DFT results

Formula & Space group & System & Functional & Remark & Result \\
\hline
am-InGaZnO$_4$ & - & O atom (bonded to 1 In and 2 Ga; 3.03 Å from the defect) at an O vacancy holding one H (charge +1; as H on metal; the missing O was bonded to 3 In and 1 Ga; nearest metals In at 1.9 Å, In at 2.1 Å, Ga at 2.4 Å, In at 2.4 Å and Ga at 3.3 Å) & HSE06 on r2SCAN geometries & such values missed their lab check; a learned potential made the glass; includes a lasting rearrangement of the glass; the sign means little, as η is near 1 & ¹⁷O quadrupole coupling constant (C_Q) 4.69 MHz \\
gas-phase dissociative electron attachment e⁻ + CH2tBu → Me2C=CH2 + CH3⁻ & - & parent molecule: neopentyl radical & PBE0-D3(BJ)//ωB97X-D3(BJ) & not checked against measurements & thermochemical reaction threshold ΔE(0 K) 1.00 eV \\
interstitial O$_2$ in amorphous In-Zn-O (In:Zn = 1:3) & - & charge state 0, triplet O$_2$, neither O atom bonded to a metal & r²SCAN & a learned potential made the glass & d_O–O 1.217 Å; highest harmonic LVM wavenumber of the defect in a rigid host 1467 cm^-1; avg. Bader charge per atom of that O -0.10 e \\
gas-phase reaction RuCpH(CO)2 → RuCpH(CO) + CO & - & - & a collision-limit estimate on r2SCAN-D4//PBE0-D3(BJ) & not checked against measurements & log10 of an upper bound on the high-pressure rate constant in s⁻¹ at 200 °C -11.2; log10 of an upper bound on the high-pressure rate constant in s⁻¹ at 300 °C -6.0; log10 of an upper bound on the high-pressure rate constant in s⁻¹ at 400 °C -2.4 \\
Si(100)-(2×1), with one Cl on each dimer atom & - & surface Si atom (bonded to Cl and Si, and to 2 F of the adsorbate; level with the adsorbate-free surface's top heavy atom) beside reacted NF3 (split into N (on Si) and 3 × F (on Si)), coverage 0.85 per nm² & HSE06 ΔSCF on r2SCAN+rVV10 geometries & other products may be lower & Si 2p3/2 BE (vs. E$_{vac}$ of the adsorbate-free surface, one-point calibration to experiment) 108.29 eV; ΔBE(Si 2p3/2) vs. the substrate peak 3.22 eV \\
F⁺ fragment ion production via e⁻ + GeF(NH$_2$)$_2$ → Ge(NH$_2$)$_2$ + F⁺ + 2e⁻ in the gas phase & - & - & CCSD(T)//ωB97X-D3(BJ) & not checked against measurements & thermochemical reaction threshold ΔE(0 K) 20.59 eV \\
the aqueous equilibrium [Fe(NH2OH)(H2O)5]²⁺ + NH2OH ⇌ [Fe(NH2OH)2(H2O)4]²⁺ + H2O & - & ligand, in any protonation state: hydroxylamine & r2SCAN-D4/SMD//B3LYP-D4 with 12 explicit outer waters & the same calculation in ωB97M-V/SMD missed its lab check; the method's mean absolute error on like measurements is 1.9 log units & common logarithm of the equilibrium binding constant at 25 °C 0.3 \\
P21/c monoclinic phase of Hf$_{0.5}$Zr$_{0.5}$O$_2$ with Ni dopants at 6.25% of cation sites and charge-neutralizing O vacancies at 3.12% of sites & - & cell and ions relaxed to zero stress, single Hf$_{15}$Zr$_{15}$Ni$_2$O$_{62}$ SQS cell & HSE06 & not checked against measurements & smallest pseudocubic lattice constant 5.143 Å; intermediate pseudo-cubic cell parameter 5.168 Å; length of the longest pseudocubic cell edge 5.308 Å \\
Ba$_7$Al$_4$Ge$_9$ & Fmm2 & geometry optimized at the r²SCAN level, axis convention c < a < b & r2SCAN + Boltzmann transport with a constant mean free path & this method missed its lab check; the bands' parts of the mean Hall coefficient nearly cancel, so unequal scattering could change even its sign; so anisotropic that a polycrystal's value can lie far from the mean & Hall carrier density at 295 K from the absolute value of the average Hall coefficient 1.47 ×10²² cm⁻³; Hall mobility at 295 K normalized to a 1 nm mean free path 0.682 cm²/Vs \\
hydroxylated m-ZrO$_2$($\bar{1}$11) with 4.5 bridging OH/nm² & - & H2O adsorbed on a full inhibitor layer of butanal (bound by butanal + H* → C4H9O*; 3.0 per nm²), 1.33 nm² supercell, gas pressure 10 Pa & transition-state theory on optB88-vdW//r2SCAN+rVV10 & r2SCAN+rVV10 missed its lab check on layers' densities and losses & log₁₀ of the equilibrium fractional surface coverage of the undissociated molecule at 250 °C, reactions excluded -1.2 \\
180° polarization domain wall on the (110) plane of orthorhombic HfO$_2$ (space group No. 29, Pca2_1) & - & with the tetragonal pattern kept and the polar layers in register & HSE06 on r2SCAN+rVV10 geometries & not checked against measurements & domain-wall energy 350.4 mJ/m²; E$_m$ of the whole wall for one step, with O retained in its cation tetrahedron 66.8 mJ/m² \\
gaseous TaO(OH) & - & name: hydroxooxotantalum & ωB97M-V//ωB97X-D3(BJ) & not checked against measurements; spin-contaminated & VIE 7.77 eV; adiabatic ionization potential 7.65 eV; vertical EA 0.96 eV; electron affinity (adiabatic) 1.20 eV; VDE of the anion 1.47 eV \\
gaseous CuCp(CNMe) & - & name: (cyclopentadienyl)(methyl isocyanide)copper & B2GP-PLYP-D3(BJ)//ωB97X-D3(BJ) & not checked against measurements & VIE 7.19 eV; adiabatic ionization potential 7.10 eV \\
Ga dangling bond back-bonded to three N atoms near the interface of SiO$_2$ on the polar faces of Al$_{0.25}$Ga$_{0.75}$N & - & 0.6 Å into the Al0.25Ga0.75N from interface 1, the metal face, (0001), of Al0.25Ga0.75N against SiO2, total charge 0, reaction: among the atoms of Ga• + HF, a step that breaks O-H and forms O-H & HISS + transition-state theory with a kT/h prefactor & one path at one site in one model; a more direct path may be much lower; the reactants have a lower arrangement; not checked against measurements & lg(k$_f$/s⁻¹), ZPE-corrected, at 125 °C -1.8; lg(k$_f$/s⁻¹), ZPE-corrected, at 400 °C 4.5 \\
Al-incorporated HfO$_2$/SiO$_2$ on Si(001) & - & mean line of the regular Si atoms inside the amorphous SiO2 on the channel's lower face in a stack & PBEsol ΔSCF on HSE06 geometries & one small model of the interface; the frozen core made Si's shifts 12% too large in test molecules; includes this model's interface dipole & E$_B$ − ⟨E$_B$⟩ for Si 2p (average taken inside the Si layer) 3.70 eV \\
Mo(110), with half a layer of O in threefold hollows (2×1) & - & Cl atom (in Cl3Hf; bonded to Hf) of the adsorbed product of the step HfCl4 → HfCl3* + Cl*, coverage 0.89 per nm² & r2SCAN ΔSCF on r2SCAN+rVV10 geometries & its lab check passed, but had no case like this; the product may have lower forms & Cl 2p3/2 core-level binding energy (CLBE, Fermi-level reference, aligned to one measured peak) 199.01 eV \\